Compound, Symmetry, Case, Functional, Remark, Highest optical phonon frequency at Γ [cm⁻¹]
rhombohedral YScO₂, "R3̄m, rhombohedral", in the LaYO₂ lattice, PBEsol, without LO-TO splitting, 471
rhombohedral HgNa₂Cs₂As₂, "R3̄m, rhombohedral", -, PBEsol, without LO-TO splitting, 238
chalcopyrite CdGeP₂, "I4̄2d, tetragonal", "under biaxial strain of -3% in the (110) plane, other dimensions fixed", r²SCAN, without LO-TO splitting, 417
tetragonal AlTi₂NbB, "P4/mmm, tetragonal", -, PET-MAD-S 1.6 (machine-learned potential), without LO-TO splitting, 717
CsAu2F3, Immm, -, HSE06, doubtful: it relaxed to a cell whose proportions differ from the given one's by over 8%; without LO-TO splitting, 528
monoclinic Te₄Sb₃AsSe₂, "Cm, monoclinic", -, r2SCAN+D3(BJ), without LO-TO splitting, 195
cubic InY₂Mg, "Fm3̄m, cubic", -, r²SCAN, without LO-TO splitting, 224
trigonal ReVS₃Se, "P3m1, trigonal", -, r2SCAN+D3(BJ), "doubtful: a missing or small moment may come from starting with too little spin, or none; without LO-TO splitting", 434